Q: What does r²SCAN+rVV10 give for La3PaRb3Se8 (space group R-3m)?
A: The formation enthalpy is -1.99 eV per atom.

Q: What does DFT-r2SCAN give for GaInNi (space group F-43m)?
A: The 4s orbital population per Ga atom (occupied states) is 1.2, the centre of gravity of the occupied Ga 4s states with respect to the Fermi energy is -6.38 eV, the 4p orbital population per Ga atom (occupied states) is 2.2 and the centre of gravity of the occupied Ga 4p states with respect to the Fermi energy is -3.38 eV.

Task: estimate the r²SCAN+rVV10 result for Nd2Rb3TbTe6 (space group C2/m).
Answer: average Rb Bader charge 0.78 e, average Nd Bader charge 1.79 e, average Tb Bader charge 1.80 e and average Te Bader charge -1.28 e

Task: estimate the DFT-r2SCAN result for GdRhO3 (space group Pnma).
Answer: maximum local spin magnetic moment μ_spin within a sphere 6.84 Bohr magnetons and energy of the lowest competing magnetic order relative to the lowest altermagnetic order -0.3 meV per magnetic atom

Q: What does r²SCAN+rVV10 give for AgCl5CsY (space group C2/c)?
A: The energy above the convex hull is 59 meV per atom, the E_coh per atom is 3.96 eV per atom and the ρ is 3.38 g/cm3.

Q: What does DFT-r2SCAN give for Pt3Zn7 (space group C2/m)?
A: The lightness (L*) is 82, the CIELAB red-green coordinate a* is 5, the b* is 9 and the chroma (C*_ab) is 10.

Q: What does r²SCAN+rVV10 shifted to the HSE06 gap give for Cl6RbScSn (space group P312)?
A: The photon energy at which the direct absorption coefficient reaches 1 μm⁻¹ is 4.22 eV, the theoretical onset energy in excess of the band gap E_g is 0.02 eV, the photon energy at which the direct absorption coefficient reaches 10 μm⁻¹ is 4.22 eV, the direct contribution to the absorption coefficient at 589 nm is 0.00 per μm and the ideal PCE at 0.5 μm absorber thickness (direct transitions only) is 0.0 %.

Task: estimate the DFT-r2SCAN result for O12RaSr3Zr4 (space group Amm2).
Answer: main component V_zz of the EFG tensor at Ra -1.65 ×10²¹ V/m², electric field gradient asymmetry η at the radium nucleus 0.18, main component V_zz of the EFG tensor at Zr -1.36 ×10²¹ V/m², electric field gradient asymmetry η at the zirconium nucleus 0.40, Zr quadrupolar coupling constant C_Q (absolute value) 5.77 MHz and highest ν_NQR(Zr) 1.68 MHz

Task: estimate the DFT-r2SCAN result for CuGe2Nb (space group P4/nmm).
Answer: main component V_zz of the EFG tensor at Nb -2.96 ×10²¹ V/m², electric field gradient asymmetry η at the niobium nucleus 0.00, Nb quadrupolar coupling constant C_Q (absolute value) 22.9 MHz, highest ν_NQR(Nb) 3.82 MHz, main component V_zz of the EFG tensor at Cu 2.12 ×10²¹ V/m² and electric field gradient asymmetry η at the copper nucleus 0.00

Q: What does DFT-r2SCAN give for HfLa2P4Y (space group P2/m)?
A: The real permittivity ε′ at 633 nm is 9.9 and the imaginary part of the relative permittivity at 633 nm is 8.3.

Task: estimate the DFT-r2SCAN result for CuHfPtRu (space group Pmmm).
Answer: Ru quadrupolar coupling constant C_Q (absolute value) 79.1 MHz, highest ν_NQR(Ru) 22.4 MHz, main component V_zz of the EFG tensor at Cu -1.79 ×10²¹ V/m², electric field gradient asymmetry η at the copper nucleus 0.61, Cu quadrupolar coupling constant C_Q (absolute value) 9.53 MHz and highest ν_NQR(Cu) 5.05 MHz

Q: What does DFT-r2SCAN give for La6Ni2Rh (space group P21/c)?
A: The formation enthalpy is -0.30 eV per atom.